Task: estimate the r²SCAN result for Hf5ZrSe8 (space group P1) (-1% uniaxial strain along [001]).
Answer: lattice parameter a 7.310 Å, lattice constant b 7.321 Å, unit-cell edge length c 7.354 Å, density ρ 8.743 g/cm³, mean NN distance 2.664 Å and shortest Se nearest-neighbour distance 2.627 Å